formula	space group	functional	V/N [Å^3/atom]
barium iodate (Ba(IO<sub>3</sub>)<sub>2</sub>)	P2<sub>1</sub>/c	r2SCAN+rVV10	18.6